First-principles data

* M-phase (P21/c) HfO2 (010) film with 6 layers of metal ions and vacuum on both sides, adsorbate density 1 HF/26 Å² on each face: one-shot HSE06 on r²SCAN+rVV10 orbitals and geometries (remark: not checked against measurements; sensitive to the arrangement of H) change in ionization potential relative to the bare film (from the bulk VBM, averaged over both surfaces) -0.39 eV
* Pca2_1 Hf0.5Zr0.5O2 (101) slab in vacuum (8 cation layers), 2 H2O adsorbed for every 37 Å² of each face, alternately stacked Hf and Zr planes, polar direction parallel to c: one-shot HSE06 on r²SCAN+rVV10 orbitals and geometries (remark: not checked against measurements; it may have no barrier to the lower form; sensitive to the arrangement of H; only metastable) change in ionization potential relative to the bare film (from the bulk VBM, averaged over both surfaces) -0.27 eV
* Pca2_1 ZrO2 (101) slab in vacuum (8 cation layers), polarization along c, HF adsorbed on both sides, 3 per side per 37 Å² surface cell: one-shot HSE06 on r²SCAN+rVV10 orbitals and geometries (remark: not checked against measurements; it may have no barrier to the lower form; sensitive to the arrangement of H; only metastable) change in ionization potential relative to the bare film (from the bulk VBM, averaged over both surfaces) 0.08 eV